Simulation summary

monoclinic hafnium niobium sulfide (HfNbS₄) (P2/m, No. 10), sheet, 1-layer
functional: DFT (LDA)
remark: doubtful
D(E) averaged from about 0.2 eV below to about 0.2 eV above EF: 0.409 states/eV per atom